Calculated properties

formula  case  theory  remark  reaction energy E_rxn, non-interacting separate adsorbates [eV]
elementary step HBr(ads) + O(ads) → OH(ads) + Br(ads) on Mo(110)  -  rev-vdW-DF2  not checked against measurements  -1.44
reaction Ru(tmm)(CO)2* → Ru(CO)2* + tmm* on Ru(0001) precovered with 9.8 O per nm²  1.02 nm² cell, tmm: trimethylenemethane  r²SCAN+rVV10//rev-vdW-DF2  this method puts whole depositions too far uphill  -0.77